Simulation summary

| Formula | Symmetry | System | Theory | Remark | Result |
|---|---|---|---|---|---|
| bare W(100) | - | one impact of a neutral 8 eV He atom, incident along the normal, on a line that passes 0.19 Å from W 1.5 Å below the top and 0.21 Å from W 4.7 Å below the top, slab at 0 K, depths below the host's highest atom, negative above it | r2SCAN molecular dynamics | one trajectory, not a mean | substrate kinetic energy Ek at 22.7 fs 0.34 eV; substrate kinetic energy Ek at 27.7 fs 0.47 eV; substrate kinetic energy Ek at 31.8 fs 0.50 eV; substrate kinetic energy Ek at 35.5 fs 0.48 eV; substrate kinetic energy Ek at 42.5 fs 0.39 eV; substrate kinetic energy Ek at 46 fs 0.34 eV |
| gaseous C6F12O | - | name: perfluoro(2-methyl-3-pentanone) | binary-encounter-Bethe (BEB) theory on Hartree-Fock orbitals with an ωB97M-V threshold | not checked against measurements | Maxwellian-averaged ionization rate coefficient at an electron temperature of 2 eV 3.4e-17 m³/s; Maxwellian-averaged ionization rate coefficient at an electron temperature of 3 eV 4.8e-16 m³/s; Maxwellian-averaged ionization rate coefficient at an electron temperature of 5 eV 6e-15 m³/s; Maxwellian-averaged ionization rate coefficient at an electron temperature of 10 eV 5.9e-14 m³/s |
| bare Co(0001) | - | S atom (bonded to H and C, and to 2 Co of the surface) of intact adsorbed EtSH, coverage 1.19 per nm² | r2SCAN ΔSCF on r2SCAN+rVV10 geometries | not checked against measurements; at best metastable, as a reacted form is lower | core-level S 2p3/2 binding-energy shift (relative to S bonded to H and C in gaseous EtSH, after adding the adsorbate-free surface's work function) -0.29 eV; initial-state part of the S 2p3/2 shift (relative to S bonded to H and C in gaseous EtSH, after adding the adsorbate-free surface's work function) 3.02 eV; final-state (screening) part of the S 2p3/2 shift (relative to S bonded to H and C in gaseous EtSH, after adding the adsorbate-free surface's work function) -3.31 eV |
| hexagonal AuScSi | P-6m2, no. 187 | r2SCAN structure | r2SCAN + Boltzmann transport with a constant mean free path | not checked against measurements | transverse orbital magnetoresistance Δρ/ρ at Bλ = 100 T nm (averaged over three axes) 1.1 %; transverse orbital magnetoresistance Δρ/ρ at Bλ = 1000 T nm (averaged over three axes) 85 %; orbital Δρ∥/ρ0 averaged over three axes at Bℓ = 100 T·nm 0.074 %; orbital Δρ∥/ρ0 averaged over three axes at Bℓ = 1000 T·nm 1.7 % |
| an extra K atom in borophosphosilicate glass with three B and two P to 14 Si | - | charge +1, Fermi level at mid-gap, mean over cells' lowest sites | r2SCAN | not checked against measurements; the glass is a bond-switching model | solution energy relative to bulk K -2.70 eV; incorporation energy relative to an isolated K atom -3.54 eV |
| a-InGaZnO (In:Ga:Zn = 5:1:6) | - | O atom (neighbours Zn at 1.87 Å (which has 4 O), In at 2.03 Å (5 O), In at 2.14 Å (6 O); 2.9 Å from the defect) at an O vacancy (charge +2; the missing O was bonded to 2 In and 1 Ga; nearest metals In at 2.2 Å, Ga at 2.5 Å, Zn at 3.2 Å, Zn at 3.3 Å and In at 3.3 Å) | r2SCAN | not checked against measurements; a learned potential made the glass; includes a lasting rearrangement of the glass; without the cell's charged background, about 0.2 eV higher per unit of positive charge; with the core hole its sign may differ | initial-state O 1s core-level binding energy shift relative to the O average in the defect-free film -0.17 eV; initial-state oxygen 1s core-electron binding energy minus that of the same atom without the defect -0.52 eV |
| hydroxylated (101) face of α-cristobalite (SiO2) bearing 4.9 Q³ silanols per nm² | - | etch step (*O)2(*S)SiF + HF(g) → (*O)2SiF2 + *SH (HF breaking the Si-S back bond; S in place of one of the site's O neighbours), 1.63 nm² cell | transition-state theory on r2SCAN+rVV10 | this method missed its lab check on barriers; a higher saddle may lie on the way | base-10 logarithm of the reaction rate in s⁻¹ per unoccupied site, starting from the gaseous reactant at 1 Torr and 250 °C -5.5; base-10 logarithm of the reaction rate in s⁻¹ per unoccupied site, starting from the gaseous reactant at 1 Torr and 600 °C -2.2; log10 k (k in s⁻¹, reaction from the adsorbed state, 25 °C) -12.8; log10 k (k in s⁻¹, reaction from the adsorbed state, 250 °C) -1.9; log10 k (k in s⁻¹, reaction from the adsorbed state, 600 °C) 3.9 |
| interstitial N at the coincidence interface of B20 CoSi(001) with TiN(001) | - | one solute atom per 0.77 nm², matched at 4:9 surface cells, rotated by 0°, TiN strained by -2.4% and -2.4% | PBEsol | the same calculation in r2SCAN missed its lab check; an idealized interface, with no sites tried inside the TiN; the interface was relaxed in a higher electronic state | Rice-Wang change in work of separation per solute atom, solute on the TiN fracture surface (negative if embrittling) 1.51 eV |
| ZnCl2 (bulk) | Pna21 | etch reaction ZnCl2(s) + 2 CO(g) → ZnCl2(CO)2(g) | r2SCAN+rVV10 | - | net reaction energy per atom removed 1.08 eV |
| amorphous Si3N4 surface with 4.3 NH2 nm⁻² and 4.3 NH nm⁻² | - | HfCl4 adsorbed on a full inhibitor layer of butylamine (bound by BuNH2 → C4H11N*; 1.7 per nm²), 1.16 nm² cell | optB88-vdW//r2SCAN+rVV10 | not checked against measurements; one patch of a glass that a learned potential made; the slab has a lower form | molecular adsorption energy, E(surface + molecule) − E(surface) − E(molecule) -2.36 eV |
| Sn on O's site in free-standing monolayer SnO | - | - | r2SCAN+rVV10 | the same atoms are lower as another defect; an unsure charge correction; such values missed their lab check | E(2+/+) - E_VBM -0.04 eV; E_CBM - E(2+/+) 3.46 eV; (+2/+1) charge transition level relative to the vacuum level -5.89 eV |
| gas-phase B(SiH3)⁺ production via e⁻ + B(SiH3)2 → B(SiH3)⁺ + SiH3 + 2e⁻ | - | - | PBE0-D3(BJ)//ωB97X-D3(BJ) | not checked against measurements | thermochemical threshold at 0 K 11.61 eV |